Co3Ni3Sb2 (P4mm) by WC -> density of states within about 0.4 eV of the Fermi energy 0.875 states/eV per atom, largest local magnetic moment (spin contribution) 0.522 μB
tetragonal SrCo2As2 (I4/mmm), Si-on-As substitution, 25% Si by PBE -> density of states within about 0.4 eV of the Fermi energy 0.670 states/eV per atom, spin polarization P close to the Fermi level 12.35 %, total magnetic moment per cell 2.368 μB, largest local magnetic moment (spin contribution) 0.590 μB